DFT results

Crystal, Symmetry, Case, Functional, Remark, Result
marcasite-type osmium diphosphide(101), #58, -, r2SCAN+rVV10, -, surface energy 2.07 J/m²
Li3BaGe2, #12, -, r2SCAN, -, formation energy per atom -0.45 eV/atom
Sc8WIn23, #123, -, r2SCAN, -, formation energy per atom -0.34 eV/atom
Hf2Ti3N4, #164, -, r2SCAN, -, K0 242 GPa
Cr2Ir, Fd-3m, "(100) surface, no spin", r2SCAN, -, surface energy 3.46 J/m²
HfZr2Ni, #63, -, r2SCAN, -, density 8.89 g/cm^3; decomposition energy (negative if stable) 25 meV/atom; cohesive energy per atom 5.84 eV/atom; DOS(EF) 1.09 per eV per atom
La4Ni3Rh, #25, -, r2SCAN, -, atomic volume 23.0 Å^3/atom
W5CdB18, P3m1, -, r2SCAN, -, K0 230 GPa
Zn4TeSe3, #121, -, G₀W₀@r2SCAN (with r2SCAN's spin-orbit coupling added), -, calculated G0W0+SOC direct band gap 2.37 eV; calculated energy difference between the lowest direct and fundamental quasiparticle gaps (G₀W₀ including spin–orbit coupling) 0.00 eV
CaLaMnNbO6(011), #7, -, r2SCAN, may be polar, surface energy 1.20 J/m²
Cu2ZnSnTe2Se2(20-1), #1, -, r2SCAN, may be polar, surface energy 0.42 J/m²
TaMn2Pt9(111), #123, -, r2SCAN, -, surface energy 2.19 J/m²
Bi8Cd16Sb7PO48, #146, -, r2SCANh, -, calculated band gap 3.20 eV
Sc2Mo, #129, compare: elements, PBEsol, -, GGA-PBEsol atomic volume 20.41 Å^3/atom; E_form at the PBEsol level 0.024 eV/atom; maximum atomic moment m_max at the PBEsol level 0.00 μB
Cu4MnTe4(112), #121, -, r2SCAN, -, surface energy 0.28 J/m²
pyrochlore Y2V2O7, -, -, r2SCAN+U, -, K0 211 GPa